DFT results

formula	system	functional	remark	result
W(110), with half a layer of O in threefold hollows (2×1)	reaction H2S → SH* + H* (dissociative adsorption), 1.13 nm² cell	RPBE//r2SCAN+rVV10	r2SCAN+rVV10 missed its lab check on barriers	energy barrier measured from the adsorbed state 0.31 eV; saddle-point energy relative to the separated reactants 0.22 eV; reverse activation energy 1.32 eV
an In vacancy near the interface of pseudomorphic In0.5Ga0.5As on InP(001)	0.8 Å into the InP from interface 1, at a site bonded to 2 As + 2 P	HSE	one site in one model; a metastable level; a broken-symmetry spin state; this method missed its lab check	vertical transition level relative to the valence band maximum of In0.5Ga0.5As, q = -1 → -2 0.45 eV; Franck-Condon relaxation energy in charge state -2 after the vertical transition from -1 0.25 eV; vertical transition level relative to the valence band maximum of In0.5Ga0.5As, q = -2 → -1 0.06 eV; Franck-Condon relaxation energy in charge state -1 after the vertical transition from -2 0.14 eV; ΔQ (-1/-2) 4.7 amu^½ Å